Formula  Space group  Method  Remark  Result
HfLu on an amorphous ZrO2 substrate  -  r2SCAN  a learned potential made the glass  work function of the parted electrode 3.23 eV; unrelaxed work of separation 4.32 J/m²
Ta (100)/1L GeS junction  -  r²SCAN+rVV10  the sheet didn't stay whole  unrelaxed work of separation 4.36 J/m²; spacing 1.70 Å; work function of the contact 3.93 eV; change of vacuum level on adding the sheet 0.236 eV
CaF2 (111) [Fm-3m] on MoO3 (100) [Pnma], fit 2  -  r²SCAN+rVV10  -  work of separation 0.155 J/m²; shortest distance across 2.66 Å; interface dipole -0.0780 eV
InP/GaP0.5Sb0.5 on InP(001)  -  HSE06 + SOC  -  electron barrier from the first layer into the second 0.392 eV; hole barrier from the first layer into the second -0.709 eV; computed first layer's gap 1.38 eV; computed second layer's gap 1.07 eV
film of MnAs (10-11) [P6_3/mmc] on GaSe (0001) [P-6m2]  -  r²SCAN+rVV10 with HSE06 band edges  this method failed a lab check: a barrier's change between two metals on one substrate  electron barrier 1.23 eV; hole barrier 0.546 eV
PbTe (100) [Fm-3m] on BaS (100) [Fm-3m]  -  r²SCAN+rVV10  -  work of separation 0.704 J/m²; shortest distance across 3.15 Å; interface dipole 1.58 eV
TiO2 (110) [P4_2/mnm] on top of Cs2P3 (001) [Fmmm], fit 3  -  r²SCAN+rVV10 with HSE06 band edges  -  valence offset (film less substrate) -2.80 eV; conduction offset (film less substrate) -0.817 eV
Fm-3m Cu(100) on Pm-3m KZnF3(100)  -  r²SCAN+rVV10 with HSE06 band edges  this method failed a lab check: a barrier's change between two metals on one substrate  electron barrier 2.31 eV; hole barrier 4.06 eV
P6/mmm YSi2(11-20) on Pmn21 Ag3PSe4(010)  -  r²SCAN+rVV10 with HSE06 band edges  this method failed a lab check: a barrier's change between two metals on one substrate  electron barrier 0.667 eV; hole barrier 0.661 eV
Ba2ZrO4 (001) [I4/mmm] on top of SrBi2O4 (100) [C2/m]  -  r²SCAN+rVV10 with HSE06 band edges  -  valence offset (film less substrate) 0.335 eV; conduction offset (film less substrate) 1.41 eV
CuGaS4Zn2  I-42m, tetragonal  r2SCAN  -  net magnetic moment 0.0 μB per atom
Al0.375Ga0.625Sb/GaSb grown on GaSb(110)  -  HSE06 + SOC  -  electron barrier from the first layer into the second -0.298 eV; hole barrier from the first layer into the second -0.156 eV; computed first layer's gap 1.05 eV; computed second layer's gap 0.593 eV